DFT results

compound, symmetry, system, functional, remark, result
amorphous InGaZnO4, -, "O atom (of a hydroxyl; neighbours Zn at 1.92 Å (which has 3 O), Zn at 2.15 Å (5 O), In at 2.18 Å (7 O); H at 0.989 Å; 0.99 Å from the defect) at interstitial H (charge -1; as a hydroxyl; nearest metals Zn at 2.5 Å, Zn at 2.6 Å, In at 2.6 Å, In at 2.8 Å and Ga at 2.9 Å)", HSE06 ΔSCF on r2SCAN geometries, "a learned potential made the glass; metals trap two of the electrons, and in HSE06 such forms are almost never as stable as charge +1; includes a lasting rearrangement of the glass; without the cell's charged background, about 0.2 eV higher per unit of positive charge", ΔE_B(O 1s) with respect to the pristine-film O average 0.61 eV
hydrogen-passivated Si(100)-2×1 surface with a single H on every dimer atom, -, "O atom (in C4H9O; bonded to C, and to Si of the surface) of reacted butanal (turned into C4H9O (with H from the slab, on Si)), surface coverage 0.85 nm⁻²", r2SCAN ΔSCF on r2SCAN+rVV10 geometries, not checked against measurements; other products may be lower, core-level O 1s binding-energy shift (relative to O bonded to C in gaseous butanal) -2.02 eV; initial-state part of the O 1s shift (relative to O bonded to C in gaseous butanal) 0.32 eV; final-state (screening) part of the O 1s shift (relative to O bonded to C in gaseous butanal) -2.34 eV
a-In–Ga–Zn–O with cation ratio In:Ga:Zn = 2:3:1, -, "O atom (neighbours Ga at 1.85 Å (which has 4 O), Ga at 1.86 Å (4 O), In at 2.13 Å (5 O); 3.92 Å from the defect) at an O vacancy (charge 0; the missing O was bonded to 1 In and 3 Ga; nearest metals In at 1.8 Å, Ga at 2.0 Å, Ga at 2.3 Å, Ga at 2.3 Å and Zn at 3.5 Å)", r2SCAN ΔSCF, not checked against measurements; a learned potential made the glass, ΔE_B(O 1s) with respect to the pristine-film O average 0.40 eV
"silanol-terminated SiO2 (α-cristobalite, (101) face) with 4.9 single ≡Si–OH sites per nm²", -, "O atom (in C10H18HfNO; bonded to C and Hf; accepting an H bond from O) of the adsorbed product of the step O-Hf(C5H5)(NMe2)2* + iPrOH → O-Hf(C5H5)(NMe2)(OiPr)* + HNMe2 (earlier: HfCp(NMe2)3 binds at O-H and loses NMe2 as HNMe2), surface coverage 0.61 nm⁻²", HSE06 ΔSCF on r2SCAN+rVV10 geometries, not checked against measurements; the product may have lower forms, core-level O 1s binding-energy shift (relative to O bonded to H and C in gaseous iPrOH) -1.66 eV
bare (111) surface of cubic bixbyite In2O3, -, "O atom (in C2H3O2; bonded to C, and to In of the surface; one of 2 alike) of reacted acetic acid (split into C2H3O2 (on In) and H (on O)), surface coverage 0.56 nm⁻²", PBEsol ΔSCF on r2SCAN+rVV10 geometries, not checked against measurements; other products may be lower, O 1s binding energy shift relative to O bonded to C in gas-phase AcOH -1.22 eV
amorphous In-Ga oxide (In:Ga = 1:2), -, "O atom (neighbours Ga at 1.86 Å (which has 4 O), Ga at 1.91 Å (4 O), In at 2.16 Å (5 O)), defect-free, quenched sample 1", LAK ΔSCF on r2SCAN geometries, not checked against measurements; a learned potential made the glass, ΔE_B(O 1s) with respect to the pristine-film O average 0.49 eV
SiO2/strained-Si0.75Ge0.25(110) (in-plane lattice constant of Si), -, O atom (bonded to 2 Si at 1.64 Å with an angle of 149°; 2.5 Å from the defect's centre; 2.9 Å into the amorphous SiO2 from the interface) at an O vacancy (charge 0; 0.9 Å into the amorphous SiO2 from the interface) in a stack, PBEsol ΔSCF on HSE06 geometries, atoms' shifts narrowly missed their lab check; one small model of the interface, "O 1s core-level shift relative to the same atom in the defect-free structure -0.27 eV; O 1s ΔBE, initial-state part (with defect minus without, same atom) 0.13 eV; core-hole screening contribution to the O 1s shift with respect to the same atom in the absence of the defect -0.40 eV"
"clean, distorted cubic TaN(100) surface", -, "O atom (bonded to C, and to Ta of the surface; O-C 1.28 Å, O-surface Ta 2.10 Å; one of 2 alike) of intact adsorbed Mo(CO)6, surface coverage 0.65 nm⁻²", PBEsol ΔSCF on r2SCAN+rVV10 geometries, "not checked against measurements; the thin slab distorts; the surface is metastable, as it has a lower form; the slab is probably too thin, so it may be 0.4 eV off", "core-level shift (CLS) of O 1s, after addition of the surface's pre-adsorption work function, with respect to O bound to C in the free hexacarbonylmolybdenum(0) molecule -4.57 eV"
a-In–Ga–Zn–O with cation ratio In:Ga:Zn = 4:2:3, -, "O atom (of a hydroxyl; neighbours Zn at 1.94 Å (which has 5 O), In at 2.11 Å (5 O); H at 1.017 Å; 1.02 Å from the defect) at interstitial H (charge +1; as a hydroxyl; nearest metals Zn at 2.3 Å, In at 2.4 Å, Ga at 2.5 Å, Zn at 2.7 Å and In at 3.0 Å)", HSE06 ΔSCF on r2SCAN geometries, "a learned potential made the glass; includes a lasting rearrangement of the glass; without the cell's charged background, about 0.2 eV higher per unit of positive charge", ΔE_B(O 1s) with respect to the pristine-film O average 0.62 eV
"orthorhombic Hf0.5Zr0.5O2 MIM structure (W(001) electrodes, O excess of 6.0 atoms/nm²)", -, added O atom (bonded to 4 W at 1.95 to 2.12 Å; in the electrode's outer plane that the polarization points away from) at interstitial O (in the electrode's outer plane that the polarization points away from) in a stack, LAK ΔSCF on r2SCAN geometries, "atoms' shifts narrowly missed their lab check; one small model of the interface; the stack has a lower, rebuilt form; the shift's zero is unsure by a few tenths of an eV", core-level O 1s binding-energy shift (relative to the mean line 3 to 5.5 Å from the metal in the orthorhombic Hf0.5Zr0.5O2 without the defect) 1.35 eV
bare Rh(111), -, "O atom (bonded to 2 H, and to Rh of the surface) of intact adsorbed H2O, coverage 1.01 per nm²", r2SCAN ΔSCF on r2SCAN+rVV10 geometries, not checked against measurements, "XPS chemical shift of O 1s vs. O bonded to 2 H in H2O(g) (adsorbate-free surface work function added) -1.61 eV; oxygen 1s chemical shift (initial-state part, relative to oxygen bonded to 2 H in H2O vapour, after adding the work function of the surface without adsorbates) 2.36 eV; screening contribution to the O 1s binding energy shift with respect to O bound to 2 H in gaseous H2O, with the work function of the adsorbate-free surface added -3.97 eV"
monoclinic HfO2(001) on amorphous SiO2, -, O atom (bonded to 1 Si at 1.63 Å and 2 Hf at 2.02 to 2.35 Å; 3.3 Å from the defect's centre; at the interface) at an O vacancy (charge -1; spin moment 1 μB; 0.2 Å into the monoclinic HfO2 from the interface) in a stack, r2SCAN ΔSCF on HSE06 geometries, atoms' shifts narrowly missed their lab check; one small model of the interface; the mean of any spin-split line, O 1s BE shift vs. the mean BE inside defect-free m-HfO2 0.01 eV
β-Ga2O3, C2/m, "bismuth dopant on a gallium site, charge 0, on the Ga site with 6 O at 1.94 to 2.07 Å, atom: O with 2 Ga at 1.81 Å and 1 Bi at 2.22 Å, 2.2 Å from the defect", PBEsol ΔSCF on r2SCAN geometries, such values missed their lab check, O 1s XPS chemical shift vs. the equivalent site in the defect-free crystal -0.52 eV; O 1s core-level binding energy shift relative to the average over O sites in the perfect crystal -0.41 eV
romarchite (SnO), -, "tin vacancy defect next to hydrogen in an interstitial position, charge -1, atom: O with 3 Sn at 2.10 to 2.13 Å, 2.5 Å from the defect", r2SCAN ΔSCF, such values missed their lab check, "O 1s binding energy shift with respect to the pristine bulk -0.59 eV; initial-state component of the oxygen 1s XPS chemical shift, referenced to the defect-free host -0.75 eV; screening contribution to the O 1s binding-energy shift with respect to the pristine crystal 0.16 eV"
interface model of orthorhombic Hf0.5Zr0.5O2(100) on a-Al2O3, -, "O atom (bonded to 2 Al at 1.84 to 1.99 Å, 1 Zr at 2.13 Å and 1 Hf at 2.25 Å; at the interface) in a stack", r2SCAN ΔSCF on HSE06 geometries, atoms' shifts narrowly missed their lab check; one small model of the interface; the alloy is an ordered stand-in, O 1s core-level shift relative to the mean binding energy inside orthorhombic Hf0.5Zr0.5O2 0.96 eV
clean RuAl(110) surface, -, "O atom (bonded to H, and to Al and 2 Ru of the surface) of intact adsorbed OH, surface coverage 1.00 nm⁻²", r2SCAN ΔSCF on r2SCAN+rVV10 geometries, not checked against measurements, "XPS chemical shift of O 1s vs. O bonded to 2 H in H2O(g) (adsorbate-free surface work function added) -2.98 eV; oxygen 1s chemical shift (initial-state part, relative to oxygen bonded to 2 H in H2O vapour, after adding the work function of the surface without adsorbates) 1.79 eV; screening contribution to the O 1s binding energy shift with respect to O bound to 2 H in gaseous H2O, with the work function of the adsorbate-free surface added -4.77 eV"